Calculated properties

the reaction Zn(C2H5)2Cl* + RuCl3* → Ru(C2H5)Cl3* + Zn(C2H5)Cl* on Ru(0001) by rev-vdW-DF2 (remark: this method missed its lab check; only an estimate, as no saddle converged; a reactant or product has no intact minimum) → activation energy relative to the separately adsorbed reactants 0.12 eV
acac* + O* → CH3C(O)CHC(CH2)O* + OH* on the Rh(111) surface, acac: acetylacetonate by optB88-vdW//rev-vdW-DF2 (remark: the same calculation in rev-vdW-DF2 missed its lab check) → activation energy relative to the separately adsorbed reactants 1.17 eV
surface reaction MoO(NH)Cl3(ads) + H(ads) → MoO(NH)Cl2(ads) + HCl(ads) on Mo/N-terminated β-Mo2N(001) by RPBE//rev-vdW-DF2 (remark: a much lower path may exist; only an estimate, as no saddle converged) → activation energy relative to the separately adsorbed reactants 1.70 eV
reaction of adsorbed NH3 with adsorbed Cl to form adsorbed NH2 and adsorbed HCl on the Al-terminated (100) facet of RuAl by optB88-vdW//rev-vdW-DF2 (remark: the same calculation in rev-vdW-DF2 missed its lab check; a lower minimum lies just before the saddle) → activation energy relative to the separately adsorbed reactants 1.66 eV
the reaction Mo((CH3)3CN)2(N(CH3)2)2* + O* → Mo(CH3C(CH2)(CH3)N)((CH3)3CN)(N(CH3)2)2* + OH* on Mo(110) precovered with 9.1 O per nm², 1.75 nm² cell by optB88-vdW//rev-vdW-DF2 (remark: the same calculation in rev-vdW-DF2 missed its lab check on clean surfaces' barriers; the layer rearranges into a higher form than its reference, and a lower one may exist) → activation energy relative to the separately adsorbed reactants 1.77 eV
step Ir(CH2CHCH2)* + H* ⟶ CH3CHCH2* + Ir* on the Ir(211) slab by optB88-vdW//rev-vdW-DF2 (remark: the same calculation in rev-vdW-DF2 missed its lab check; only an estimate, as no saddle converged) → activation energy relative to the separately adsorbed reactants 0.97 eV
step WBr* + H* ⟶ HBr* + W* on the W(110) slab by rev-vdW-DF2 (remark: this method missed its lab check; a lower minimum lies just before the saddle) → activation energy relative to the separately adsorbed reactants 2.54 eV
surface step TaBr5* + SiCl3* → TaBr4* + SiBrCl3* on the silicon-terminated (10-12) face of TaSi2 by rev-vdW-DF2 (remark: this method missed its lab check; the surface itself rearranges; the barrier may be far too high, as the path may not begin at the reactant's lowest pose; only an estimate, as no saddle converged) → activation energy relative to the separately adsorbed reactants 1.02 eV